First-principles data

Formula	Symmetry	System	Method	Remark	Result
zinc-blende ZnS(110), with one H2S for each top Zn, a third of them split into SH and H	-	surface S atom (bonded to H and Zn, and to Zn of the adsorbate; 0.1 Å below the adsorbate-free surface's top heavy atom; one of 2 alike) beside the adsorbed product of the step S-H* + ZnEt2 → S-ZnEt* + C2H6, coverage 0.82 per nm²	r2SCAN on r2SCAN+rVV10 geometries	the surface is metastable, as it has a lower form; the product may have lower forms	ground-state q_Bader(S) -0.38 e; Bader charge of S with the core hole (hole charge included) -0.27 e; spread of the S 2p3/2 initial-state shifts across like atoms (highest minus lowest) 0.24 eV
TaN	#189	bound S–vacancy pair, with the vacancy on the Ta site,, the lowest of the inequivalent Ta sites, S next to 1 Ta and 3 N	r2SCAN	-	Bader charge on S -0.51 e; QTAIM atomic basin volume of S 17.0 Å3